Task: estimate the DFT-r2SCAN result for YScAl2N4 [R3m] (-0.8% biaxial strain in the (10-10) plane).
Answer: lattice parameter a 3.115 Å, unit cell dimension c 30.20 Å, density 4.819 g/cm³, mean NN distance 2.154 Å, shortest Al–neighbor distance in the first coordination shell 2.090 Å and first-shell Al bond distance (max.) 2.157 Å

Task: estimate the DFT-r2SCAN result for K2Ca2AsP [P-4m2] (remark: doubtful).
Answer: directional harmonic mean hole mass ⟨1/m_h*⟩⁻¹ 1.419 m0